DFT results

We ran r2SCAN meta-GGA on a Zn atom (with a share of the trapped electrons; neighbours O at 1.93, 1.98 and 1.99 Å; nearest metal Ga at 2.47 Å; 1.51 Å from the defect) at an O vacancy (charge 0; the missing O was bonded to 1 Ga and 2 Zn; nearest metals Ga at 1.5 Å, Zn at 1.5 Å, Zn at 2.1 Å, Ga at 3.2 Å and Zn at 3.4 Å) in amorphous gallium-zinc oxide (1:2 Ga:Zn) (remark: a learned potential made the glass) and found that its change in s-orbital occupation in the atomic sphere relative to the same atom in the defect-free structure is 0.05.
When an In atom (with a share of the trapped electrons; neighbours O at 2.10, 2.14, 2.23 and 2.36 Å; nearest metal In at 2.86 Å; 3.39 Å from the defect) at interstitial H (charge -1; as a hydroxyl; nearest metals Zn at 2.6 Å, Ga at 2.7 Å, In at 2.7 Å, In at 2.7 Å and Zn at 3.1 Å) in amorphous phase of In-Ga-Zn-O with 2:1:1 cation stoichiometry is calculated with r2SCAN meta-GGA (remark: a learned potential made the glass; it may ionize in a larger cell; metals trap two of the electrons, and in HSE06 such forms are almost never as stable as charge +1), the change in s-orbital occupation in the atomic sphere relative to the same atom in the defect-free structure is 0.17.
We ran r2SCAN meta-GGA on an In atom (with a share of the trapped electrons; neighbours O at 2.11, 2.18 and 2.21 Å; nearest metal In at 2.88 Å; 1.95 Å from the defect) at an O vacancy holding one H (charge -1; as H on metal; the missing O was bonded to 3 In; nearest metals In at 1.9 Å, In at 2.0 Å, In at 2.4 Å, In at 3.0 Å and Ga at 3.5 Å) in amorphous phase of In-Ga-Zn-O with 3:2:1 cation stoichiometry (remark: a learned potential made the glass; metals trap two of the electrons, and in HSE06 such forms are almost never as stable as charge +1) and found that its change in s-orbital occupation in the atomic sphere relative to the same atom in the defect-free structure is 0.15.
When a Zn atom (with a share of the trapped electrons; neighbours O at 1.94 and 1.99 Å; nearest metal Zn at 2.38 Å; 1.77 Å from the defect) at an O vacancy (charge 0; the missing O was bonded to 4 Zn; nearest metals Zn at 1.8 Å, Zn at 1.8 Å, Zn at 1.9 Å, Zn at 3.0 Å and Ga at 3.3 Å) in amorphous gallium-zinc oxide (1:1 Ga:Zn) is calculated with r2SCAN meta-GGA (remark: a learned potential made the glass), the change in s-orbital occupation in the atomic sphere relative to the same atom in the defect-free structure is 0.12.
When an In atom (with a share of the trapped electrons; neighbours O at 2.06, 2.15, 2.18 and 2.27 Å; nearest metal In at 2.82 Å; 2.25 Å from the defect) at an O vacancy holding one H (charge -1; as H on metal; the missing O was bonded to 3 In; nearest metals In at 1.7 Å, In at 2.0 Å, In at 2.3 Å, In at 2.9 Å and Zn at 3.4 Å) in amorphous indium-zinc oxide (5:1 In:Zn) is calculated with r2SCAN meta-GGA (remark: a learned potential made the glass; the structure isn't a minimum in HSE06; it may ionize in a larger cell; metals trap two of the electrons, and in HSE06 such forms are almost never as stable as charge +1), the change in s-orbital occupation in the atomic sphere relative to the same atom in the defect-free structure is 0.08.
When a Zn atom (with a share of the trapped electrons; neighbours O at 1.89, 1.90 and 2.01 Å; nearest metal In at 2.73 Å; 2.32 Å from the defect) at interstitial H (charge -1; as a hydroxyl; nearest metals Zn at 2.3 Å, Zn at 2.4 Å, Zn at 2.7 Å, In at 2.7 Å and In at 3.0 Å) in amorphous indium-zinc oxide (2:1 In:Zn) is calculated with r2SCAN meta-GGA (remark: a learned potential made the glass; it may ionize in a larger cell; metals trap two of the electrons, and in HSE06 such forms are almost never as stable as charge +1), the change in s-orbital occupation in the atomic sphere relative to the same atom in the defect-free structure is 0.06.
We ran r2SCAN meta-GGA on a Ga atom (with a share of the trapped electrons; neighbours O at 1.90, 1.96 and 2.08 Å; nearest metal In at 2.66 Å; 1.69 Å from the defect) at an O vacancy holding one H (charge -1; as H on metal; the missing O was bonded to 1 In and 2 Ga; nearest metals Ga at 1.7 Å, In at 1.9 Å, Ga at 2.1 Å, Ga at 3.1 Å and Ga at 3.6 Å) in amorphous indium-gallium oxide (1:5 In:Ga) (remark: a learned potential made the glass; metals trap two of the electrons, and in HSE06 such forms are almost never as stable as charge +1) and found that its change in s-orbital occupation in the atomic sphere relative to the same atom in the defect-free structure is 0.21.